DFT results

Al3Ti (I4/mmm), W on Ti's site, D022 structure by r²SCAN + defect scattering theory (remark: not checked against measurements) → Tr(Δρ_0)/(3c) (c → 0) 11.8 μΩ cm per at.%, specific residual resistivity along the a axis (dilute limit) 10.7 μΩ cm per at.%, dilute-limit defect resistivity per at.% for current along c 14.2 μΩ cm per at.%
amorphous InGaZnO₄ with a low mass density of 5.53 g cm⁻³, O atom (bonded to 2 In and 1 Ga; 3.76 Å from the defect) at an O vacancy holding one H (charge -1; as H on metal; the missing O was bonded to 2 In and 1 Ga; nearest metals In at 1.9 Å, Ga at 1.9 Å, In at 2.1 Å, Zn at 3.9 Å and Zn at 3.9 Å) by r²SCAN (remark: such values missed their lab check; a learned potential made the glass; metals trap two of the electrons, and in HSE06 such forms are almost never as stable as charge +1) → ¹⁷O QCC (C_Q) 5.01 MHz, quadrupolar asymmetry parameter η_Q 0.22
monoclinic ZrO2 (P21/c), Co on Zr's site, net spin 4 μB at charge +1 and 5 μB at charge 0 by HISS (remark: the same atoms are lower as another defect; the spin is unsure; such values missed their lab check) → vertical photoluminescence energy for electron capture at charge +1 3.64 eV
aqueous oxidation of the Si-Si bond of SiH(OSiH3)2-SiH3 (a cluster model of silicon's native oxide) by HO2⁻, stepwise oxidation mechanism, 3 additional explicit waters, etchant concentration 1 mol/L by ωB97M-V/SMD//B3LYP-D4 (remark: this method missed its lab check; no saddle was found, so a constrained structure stands in for it) → electronic energy change from the separated reactants to the first transition state (forming the Si-O bond) -37.5 kJ mol⁻¹
H-Si(100) surface (2×1, 1 H on each dimer atom), etch step (*Si)2(*SiH)SiH + HCl(g) → (*Si)(*SiH)SiHCl + *SiH (HCl breaking the Si-Si back bond; biaxially strained by +2%), in-plane cell area of 1.23 nm² by transition-state theory on rev-vdW-DF2//r²SCAN+rVV10 (remark: r2SCAN+rVV10 missed its lab check on barriers) → log10 reaction rate (s⁻¹ per free site, from gas, 1 Torr, 25 °C) -12.5, log10 reaction rate (s⁻¹ per free site, from gas, 1 Torr, 250 °C) -5.8, log10 reaction rate (s⁻¹ per free site, from gas, 1 Torr, 600 °C) -2.1, log10(k/s⁻¹) for barrier crossing from the adsorbed state at 25 °C -6.4, log10(k/s⁻¹) for barrier crossing from the adsorbed state at 250 °C 1.5
amorphous SiO₂ with 4.1 OH groups per square nanometer and the Mo(CO)₅ adsorbate left when Mo(CO)₆ reacts and CO leaves, reaction Mo(CO)5* + H2 → Mo(CO)4(H2)* + CO, supercell area 1.45 nm², p_gas = 10 Pa by transition-state theory on optB88-vdW//r²SCAN+rVV10 (remark: not checked against measurements; a higher saddle may lie on the way; an unconfirmed saddle; from a constrained structure, not a true saddle; one patch of a glass that a learned potential made; the slab has a lower form) → log10(k/s⁻¹) from the adsorbed state at 250 °C -1.6
bare Mo(110) slab, reaction MoOCl4 → MoOCl3* + Cl* at a full inhibitor layer of (dimethylamino)trimethylsilane (bound by SiMe3(NMe2) → SiC5H14N* + ½ H2; 2.0 per nm²), less one molecule per cell,, supercell area 1.54 nm², p_gas = 10 Pa by transition-state theory on r²SCAN+rVV10 (remark: not checked against measurements; an upper limit; with estimated vibrations) → base-10 logarithm of the reactive sticking coefficient, 400 °C 0.0
zinc-blende BP (F4̄3m, cubic), Zr at the B position by r²SCAN with HSE06 band edges (remark: this method missed its lab check on levels) → ZPL position for hole capture by a center of charge 0 1.72 eV
subsurface F interstitial in IrAl(110) (Al/Ir termination), 2.0 fluorine atoms per nm², in the most stable of the sites lying up to 2.15 Å under the surface by RPBE on rescaled rev-vdW-DF2 geometries (remark: the same calculation in rev-vdW-DF2 missed its lab check on pure metals; a whole plane shifted sideways, so it may depend on the slab's size; reference state: has an imaginary mode, so a lower structure may lie near) → energy relative to adsorbed F 4.89 eV
Si–Sn oxidation reaction between HO₂⁻ and the SiF₃–SnH₃ molecular cluster model of SiGeSn in aqueous solution, stepwise oxidation mechanism, 3 additional explicit waters, etchant concentration 1 mol/L by ωB97M-V/C-PCM//B3LYP-D4 (remark: this method missed its lab check) → relative Gibbs energy of the pre-reactive complex (25 °C, separated reactants as zero) 20.4 kJ mol⁻¹, Gibbs free energy difference ΔG at 25 °C of transition state 1 (Si-O formation accompanied by H transfer) with respect to the sum of the isolated reactants 19.4 kJ mol⁻¹, ΔG for forming the first intermediate, an adduct, from the separate reactants at 25 °C -72.6 kJ mol⁻¹, free energy of the second transition state (Si–Sn bond breaking) relative to the isolated reactants at 25 °C -53.1 kJ mol⁻¹, Gibbs energy of the 2nd intermediate with respect to the infinitely separated reactants at 25 °C (bond ruptured, new group attached to the centre) -71.8 kJ mol⁻¹, INT3 free energy at 25 °C referenced to infinitely separated reactants (after bond scission, with a new group on the reaction center) -67.0 kJ mol⁻¹
gaseous Ru(Me-amd)2, name: bis(N,N'-dimethylacetamidinato)ruthenium by ωB97M-V without VV10//ωB97X-D3(BJ) → μ 0.01 D
NH₂/NH-terminated amorphous Si₃N₄ (4.3 NH₂/nm², 4.3 NH/nm²), reaction [C2H2O2]H* + RuO4 → [C2H2O2]ORuO2(OH)* at a full inhibitor layer of acetic acid (bound by AcOH + NH2* → C2H3O2* + NH3; 4.3 per nm²), supercell area of 1.16 nm² by HSE06-D3(BJ)//r²SCAN+rVV10 (remark: not checked against measurements; its edge-sharing tetrahedra may be unusually reactive; one patch of a glass that a learned potential made; the slab has a lower form) → reaction energy with the products still adsorbed, referenced to the separated reactants -1.92 eV
gas-phase ion-pair dissociation e⁻ + BHFCl → BHF⁺ + Cl⁻ + e⁻ by ωB97M-V//ωB97X-D3(BJ) (remark: not checked against measurements) → thermochemical onset at 0 K 9.62 eV
gaseous MoO2Cl(OEt)⁻, doublet, anion of: chloro(ethoxo)dioxomolybdenum by ωB97X-D3(BJ) → maximum bond angle θ(O-Mo-O) 116 deg
freestanding (101)-oriented HfO₂ thin film 6 cation layers thick, cut from the ferroelectric orthorhombic Pca2_1 phase, polarization along the c axis, (1×2) surface cell, 1 O²⁻ added to the positive side and 1 removed from the negative side per 73 Å² by r²SCAN+rVV10 (remark: not checked against measurements; the k-mesh can miss a band edge) → χ (bulk CBM, P⁺ surface) 2.10 eV, bulk-based EA of the negatively polarized surface 1.83 eV
hydrolysis of the Si–Cl bond in Si(SiH₃)₃–Cl (a cluster model of halogen-etched silicon) in aqueous solution, model with 3 extra explicit waters, reacting associatively in pure water by PBE0-D3(BJ)/SMD//B3LYP-D4 (remark: this method missed its lab check; the change with temperature is unreliable) → log10(k_Eyring/s⁻¹) per bond at 80 °C in pure water 7.4, log10(k_Eyring/s⁻¹) per bond at 160 °C in pure water 7.0